[TASK] Hf4CrN3 (space group #194), Ti incorporated on the Hf sublattice (TiHf) (3-fold site), dopant: Ti, 4.17%: D(E) averaged from about 0.4 eV below to about 0.4 eV above EF = 0.374 states/eV per atom, spin polarisation near the Fermi level = 18.55 %, total magnetization of the cell = 16.33 μB, largest local spin magnetic moment μ_spin = 3.417 μB
[SOGGA] AgCu3 (space group #123): D(E) averaged from about 0.4 eV below to about 0.4 eV above EF = 0.288 states/eV per atom
[HSE06 hybrid DFT] Zr3RuRh2 (space group P4/mmm), Pd substituting for Ru, 1 in 4: D(E) averaged from about 0.4 eV below to about 0.4 eV above EF = 0.631 states/eV per atom
[r2SCAN meta-GGA] CoPt7Ni6 (space group #12): D(E) averaged from about 0.4 eV below to about 0.4 eV above EF = 0.969 states/eV per atom, spin polarisation near the Fermi level = -58.78 %, largest local spin magnetic moment μ_spin = 2.224 μB
[AM05] Bi-I, Sb on a lattice site (SbBi), 1 of 32 replaced (remark: doubtful): D(E) averaged from about 0.4 eV below to about 0.4 eV above EF = 0.195 states/eV per atom
[SOGGA] Lu4SeS3 (space group #221): D(E) averaged from about 0.4 eV below to about 0.4 eV above EF = 0.385 states/eV per atom, shear modulus (VRH average) = 43.94 GPa, VRH Young's modulus = 116.4 GPa, energy relative to the composition-weighted average of LuS and LuSe in their Fm-3m forms = 23.10 meV/atom, Poisson's ratio (Voigt–Reuss–Hill average) = 0.325, aggregate compressional wave velocity VP = 4.233 km/s
[SCAN+rVV10] Ca2Au2PSb (space group P3m1), neutral Ca vacancy (site 2 of 2), 24-atom cell (remark: doubtful): D(E) averaged from about 0.4 eV below to about 0.4 eV above EF = 0.293 states/eV per atom
[MS1] AlB2-type TiB2 (space group #191): D(E) averaged from about 0.4 eV below to about 0.4 eV above EF = 0.138 states/eV per atom